Calculated properties

Calculations on OH⁻ attack on a Si(OH)$_3$-OSi(OH)$_3$ cluster representing SiO$_2$ with Si–O bond rupture in aqueous medium (1 further explicit water, etchant at 1 mol/L, associative path) with r2SCAN-D4/SMD//B3LYP-D4 (remark: this method missed its lab check; the change with temperature is unreliable; with so few waters the separated reactants lie too high, so the etchant seems too reactive) yield a log10 k (Eyring, per bond, k in s⁻¹, 80 °C, 1 M etchant) of 4.7. With DLPNO-CCSD(T)/CBS//B3LYP-D4 plus ωB97M-V/SMD solvation, we obtain for the aqueous cleavage of the Si-O bond of SiH(OH)2-OSiH3 (a cluster model of hydrogen silsesquioxane) by F⁻ (3 further explicit waters, etchant at 1 mol/L, associative path) (remark: this method missed its lab check; the change with temperature is unreliable) a log10 k (Eyring, per bond, k in s⁻¹, 80 °C, 1 M etchant) of 2.9.